DFT results

Formula  Symmetry  Case  Theory  Remark  Result
SrCa2F6  No. 139  +1% isotropic strain within the (001) plane  PBE0  -  computed minimum vertical band gap 9.764 eV
CuZnS2  No. 156  +2% isotropic strain within the (0001) plane  PET-MAD-S 1.6 (machine-learned potential)  -  E_strain 5.800 meV atom⁻¹; mean in-plane stress (negative in compression) 2.425 GPa
ScGaAlN3  No. 156  -  PBEsol  -  atomic volume 10 Å^3/atom
NaCl-type hafnium monoboride  -  -  r²SCAN  -  bulk modulus B0 179 GPa
VNb2TaO8  P2/m  -1% biaxial strain in the (100) plane  PBE  -  atomic volume 12 Å^3/atom
Fe2Co4InPb  R-3m  -  PBEsol  doubtful: it includes the strain energy of another functional's geometry  heat of formation 0.2 eV atom⁻¹
MgZrTiO5  No. 38  [100], [010] shear strain component = +4.5%  HSE06  -  computed minimum vertical band gap 4.791 eV
BaSrZrSnO6  No. 47  -  rigid-ion Morse (force field)  without LO-TO splitting  highest phonon wavenumber at q = 0 (without LO–TO splitting) 877 1/cm